With r2SCAN meta-GGA, we obtain for SrGaGe in P63/mmc, No. 194 a heat of formation of -0.6 eV atom⁻¹. With r²SCAN+rVV10 with HSE06 band edges, we obtain for Pm-3m FeCo(110) on I-43d Bi4Si3O12(110) (remark: this method failed a lab check: a barrier's change between two metals on one substrate) an n-type Schottky barrier of 2.20 eV and a p-type Schottky barrier of 2.64 eV. Calculations on Mo(110) on BeAl2O4(100) (olivine structure) with r²SCAN+rVV10 (remark: this method failed a lab check: a work of adhesion's change between two substrates) yield an ideal work of separation of 1.89 J/m2, a work of adhesion (capped at twice the metal surface energy) of 1.89 J/m2 and a wetting angle θ of 116 degrees. Calculations on tetragonal yttrium disilicide (103) on a silver gallium selenide (101) substrate with r²SCAN+rVV10 (remark: this method failed a lab check: work of separation) yield an ideal work of separation of 0.956 J/m2. With r²SCAN+rVV10, we obtain for iridium(001) on top of Ca-terminated orthorhombic perovskite-type calcium zirconate (010) (remark: this method failed a lab check: a work of adhesion's change between two substrates) an ideal work of separation of 1.49 J/m2, a work of adhesion (capped at twice the metal surface energy) of 1.49 J/m2 and a wetting angle θ of 126 degrees. With r²SCAN+rVV10 with HSE06 band edges, we obtain for Nb3Te(110) on top of strontium metatantalate (001) (remark: this method failed a lab check: a barrier's change between two metals on one substrate) an n-type Schottky barrier of 0.551 eV and a p-type Schottky barrier of 4.25 eV. Calculations on Pd3Sn(110) on a zinc germanium arsenide (110) substrate with r²SCAN+rVV10 (remark: this method failed a lab check: work of separation) yield an ideal work of separation of 1.99 J/m2. With r²SCAN with HSE06 band edges, we obtain for a MgSi/a-Al2O3 stack (remark: a learned potential made the glass; doubtful) a p-type Schottky barrier of 5.00 eV. Calculations on titanium digermanide (111) on a gadolinium niobate (110) substrate, coincidence cell 2 with r²SCAN+rVV10 (remark: this method failed a lab check: work of separation) yield an ideal work of separation of 0.686 J/m2. With r²SCAN+rVV10, we obtain for ditungsten boride (001) on a Sr3Sn2O7(100) substrate a shortest film–substrate distance of 2.01 Å and an interface dipole of 3.79 eV. With r²SCAN+rVV10, we obtain for barium oxide (100) on a silicon(110) substrate, coincidence cell 3 an ideal work of separation of 0.988 J/m2, a shortest film–substrate distance of 1.63 Å and an interface dipole of -3.09 eV. With r²SCAN+rVV10, we obtain for monolayer indium monoselenide on a lead(111) electrode an unrelaxed work of separation W_sep of 0.352 J/m2, an equilibrium interlayer distance d_eq of 3.32 Å, a contact work function of 3.79 eV and an E_vac(with sheet) − E_vac(without sheet) of 0.388 eV.